Simulation summary

Formula  Space group  Method  Result
ThCs$_2$F$_6$  Immm, #71  DFT-HSE06  computed smallest direct gap 8.69 eV; computed band-gap energy (incl. SOC) 8.34 eV; computed lowest direct energy gap with spin–orbit effects 8.54 eV
ZrPd  Pmma  DFT-r2SCAN  density of states at the Fermi energy 0.90 per eV per atom
La2CuIn8  P4/mmm  DFT-r2SCAN  Cu–In nearest-neighbor distance 2.80 Å; d$_{NN}$(In–In) 2.94 Å; La–In nearest-neighbor distance 3.33 Å
Zr$_8$Sc$_3$  C2/m, #12  DFT-r2SCAN  imaginary part of the interband dielectric function at 3 eV 15; imaginary part of the interband dielectric function at 5 eV 6.2
CH4MoN2O4  P2/c  r²SCAN+rVV10 shifted to the HSE06 gap  RI at 589 nm (along a) 1.88; refractive index at 589 nm for light polarized along c 1.96; real part of the refractive index for E ∥ b at 589 nm 1.97
RuOF  P4$_2$/m, #84  DFT-r2SCAN  modulus of the oxygen nuclear quadrupole coupling e²Qq/h 4.47 MHz; highest-frequency O NQR line 1.34 MHz; principal EFG component V$_{zz}$ at the F site -9.70 ×10²¹ V/m²; η of the EFG at F 0.85
K$_3$HoP$_2$O$_8$  P2$_1$/m, #11  r²SCAN shifted to the HSE06 gap  real part of the refractive index at 589 nm with the electric field 20° off the a axis 1.65; real part of the refractive index for E ∥ b at 589 nm 1.65; index of refraction at 589 nm for light polarized 21° from the c-axis 1.66
BaMn2Fe4O11  Cc  r²SCAN+U  effective mass of electrons 5.80 m_e